DFT results

According to r2SCAN+U, monoclinic Mg5MnV2O8 in Pm has a shear modulus of 116 GPa and an E-modulus of 284 GPa.

At the r²SCAN level, Ti21W28C34 in R3 shows a shear modulus of 151.5 GPa and an E-modulus of 389 GPa.

At the r²SCAN level, Li5Fe3Zr2Ti2O15 in C2/c shows a shear modulus of 42 GPa and an E-modulus of 111 GPa.

At the r²SCAN level, rhombohedral PtTe in R-3m shows a shear modulus of 25 GPa and an E-modulus of 65 GPa.

According to r2SCAN+rVV10, monoclinic BiAl3Te3 in Cm has a shear modulus of 22 GPa and an E-modulus of 54 GPa.

At the r²SCAN level, cubic Mn3GeC in Pm-3m shows a shear modulus of 62 GPa and an E-modulus of 153 GPa.

According to r2SCAN+U, monoclinic V2MoO6 in P21/c has a shear modulus of 117 GPa and an E-modulus of 301 GPa.

According to r²SCAN, orthorhombic CrRu2Rh2 in Cmcm has a shear modulus of 153 GPa and an E-modulus of 381 GPa.